Calculated properties

compound; space group; case; method; result
BaCuInSn2; Imm2, No. 44; at the lattice parameters of BaPtInSn2; r2SCAN+SOC; electronic density of states near the Fermi level (within about 0.2 eV) 0.286 states/eV per atom
Sr2Zn2Al; Immm, No. 71; -; DFT (PBEsol); "electronic density of states near the Fermi level (within about 0.2 eV) 0.593 states/eV per atom; polycrystalline shear modulus in the Voigt-Reuss-Hill approximation 22.54 GPa; E_VRH 56.08 GPa; Poisson's ratio from the Hill-averaged bulk and shear moduli 0.244; speed of sound (longitudinal, polycrystalline) 3.915 km/s; shear sound speed (polycrystalline) 2.278 km/s"
Ti3NbMoGe3; P4mm, No. 99; -; r2SCAN meta-GGA; "electronic density of states near the Fermi level (within about 0.2 eV) 0.456 states/eV per atom; spin polarisation in the vicinity of the Fermi level 2.84 %; largest local magnetic moment (spin contribution) 0.764 μ_B"
Sc2HfWO; P4/mmm, No. 123; -; r2SCAN+SOC; electronic density of states near the Fermi level (within about 0.2 eV) 0.530 states/eV per atom
LaScSb; I4/mmm, No. 139; -; HSE06 hybrid DFT; electronic density of states near the Fermi level (within about 0.2 eV) 0.721 states/eV per atom
MgYCu2Ga2; P-3m1; on the lattice of MgYIr2Ga2; vdW-DF3-opt2; electronic density of states near the Fermi level (within about 0.2 eV) 0.482 states/eV per atom
Zr2AuAg; Cmmm; on the lattice of Zr2AuZn; DFT (PBEsol); "electronic density of states near the Fermi level (within about 0.2 eV) 0.963 states/eV per atom; Fermi-surface average of v_F 5.177 10⁵ m/s; Drude ħω_p (rms average over x, y and z) 6.712 eV; orientationally averaged ρλ figure of merit 6.634 10⁻¹⁶ Ω m²"
Zr6CdGa; Pm-3, No. 200; -; DFT-LDA; electronic density of states near the Fermi level (within about 0.2 eV) 0.607 states/eV per atom
Ga3AlAs3Bi; R3m; -; r2SCAN meta-GGA; electronic density of states near the Fermi level (within about 0.2 eV) 0.032 states/eV per atom
Heusler ZrPd2Al; Fm-3m, No. 225; under biaxial strain of +3% in the (001) plane; PBEsol+SOC; "electronic density of states near the Fermi level (within about 0.2 eV) 0.703 states/eV per atom; Fermi-surface average of v_F 3.644 10⁵ m/s"
TiNbSb; I4mm, No. 107; -; HSE06 hybrid DFT; "electronic density of states near the Fermi level (within about 0.2 eV) 0.423 states/eV per atom; Fermi-surface average of v_F 4.897 10⁵ m/s"
MgAlIn2; I-4m2, No. 119; -; LAK; "electronic density of states near the Fermi level (within about 0.2 eV) 0.375 states/eV per atom; Fermi-surface average of v_F 13.23 10⁵ m/s"